{"compound": "Hf2PtSe3STe2", "space_group": "Cm", "system": "+3% biaxial strain in the (001) plane", "method": "r2SCAN+D3(BJ)", "remark": "without LO-TO splitting", "highest zone-center phonon [cm-1]": 341}
{"compound": "stannite Cu2HgSiTe4", "space_group": "I-42m", "system": "+1% equibiaxial strain in (110)", "method": "r2SCAN", "remark": "without LO-TO splitting", "highest zone-center phonon [cm-1]": 345}
{"compound": "V2W", "space_group": "I4/mmm", "method": "PET-OMat-S (machine-learned potential)", "remark": "without LO-TO splitting", "highest zone-center phonon [cm-1]": 265}
{"compound": "CaLa2GeN", "space_group": "P4/mmm", "system": "keeping the CaLa2SnN lattice", "method": "r2SCAN", "remark": "without LO-TO splitting", "highest zone-center phonon [cm-1]": 289}
{"compound": "PtSe", "space_group": "R3m", "method": "PET-OMAD-S (machine-learned potential)", "remark": "without LO-TO splitting", "highest zone-center phonon [cm-1]": 229}
{"compound": "PtTe5", "space_group": "P2/m", "system": "[010], [100] shear strain component = +3.38%", "method": "PBEsol", "remark": "without LO-TO splitting", "highest zone-center phonon [cm-1]": 165}
{"compound": "NbWRu6Si4", "space_group": "I4/mmm", "system": "uniaxial [001] strain of +0.5%", "method": "PET-OMAD-S (machine-learned potential)", "remark": "without LO-TO splitting", "highest zone-center phonon [cm-1]": 404}
{"compound": "Cd3ZnTe4", "space_group": "Amm2", "method": "HSE06", "remark": "without LO-TO splitting", "highest zone-center phonon [cm-1]": 159}
{"compound": "SrCaAu2P2", "space_group": "P-3m1", "method": "r2SCAN", "remark": "without LO-TO splitting", "highest zone-center phonon [cm-1]": 221}
{"compound": "ZrZnCu4", "space_group": "F-43m", "system": "keeping the ZrAuCu4 lattice", "method": "r2SCAN", "remark": "without LO-TO splitting", "highest zone-center phonon [cm-1]": 331}
{"compound": "CdHg5Te6", "space_group": "P3m1", "system": "uniaxial [0001] strain of -1.6%", "method": "Stillinger-Weber (force field)", "remark": "without LO-TO splitting", "highest zone-center phonon [cm-1]": 199}
{"compound": "In6P5Sb", "space_group": "C222", "method": "r2SCAN", "remark": "without LO-TO splitting", "highest zone-center phonon [cm-1]": 324}
{"compound": "Ba2CN2BrI", "space_group": "Cm", "method": "PBEsol", "remark": "without LO-TO splitting", "highest zone-center phonon [cm-1]": 1982}
{"compound": "ordered AlP0.5Sb0.5", "space_group": "Pmc21", "system": "uniaxial [001] strain of -1.2%", "method": "r2SCAN", "remark": "without LO-TO splitting", "highest zone-center phonon [cm-1]": 428}
{"compound": "ZrTiSn2C4", "space_group": "P3m1", "method": "r2SCAN", "remark": "without LO-TO splitting", "highest zone-center phonon [cm-1]": 729}
{"compound": "CsRbIn2O2", "space_group": "Cm", "method": "LDA", "remark": "without LO-TO splitting", "highest zone-center phonon [cm-1]": 397}